First-principles data

Formula & Symmetry & Functional & C11 [GPa] & C12 [GPa] & C13 [GPa] & C33 [GPa] & C44 [GPa] \\
\hline
DyHg₂ & P6/mmm, No. 191 & r²SCAN & 152 & 70.4 & 44.4 & 90.3 & 27.8 \\